First-principles data

orthorhombic lithium orthotantalate (Li3TaO4) (space group Pmn21, no. 31) by PBEsol → total (electronic + ionic) dielectric constant 6.4